crystal	space group	system	method	remark	result
Ba1 Fe1 La1 Mg2	P4/mmm, tetragonal	(001) in-plane biaxial strain of +1%	AM05	-	electronic density of states near the Fermi level (within about 0.2 eV) 0.897 states/eV per atom
Ga1 Ti5	Cmmm, orthorhombic	-	MACE-MPA-0 (machine-learned potential)	-	lowest Γ-point phonon frequency excluding acoustic modes (imaginary reported as negative) 125.1 cm-1
In2 O6 Pb1 Sn1	R$\bar{3}$, rhombohedral	-	SevenNet-0 (machine-learned potential)	-	volume 16.4 Å^3/atom
C$_{20}$H$_{17}$N$_{3}$O$_{3}$	P1, triclinic	at p = 2 GPa	rVV10	doubtful	reciprocal of the direction-averaged inverse hole effective mass 5.983 m₀